First-principles data

compound; system; functional; remark; permeation barrier (highest point on the lowest-barrier path through the glass, relative to the free gas) [eV]; bottleneck energy of the easiest diffusion path through the glass, relative to the most stable site [eV]
bond-switching model of amorphous SiO2 at normal density; one CH4 molecule, in the ring of 7 Si and 7 O forming one cell's limiting constriction, whose centre lies 2.23 Å from the nearest atom of the undistorted network, shortest contact 1.95 Å for H···O; rev-vdW-DF2 on r²SCAN+rVV10 geometries; "not checked against measurements; the glass is a bond-switching model"; 1.44; 1.58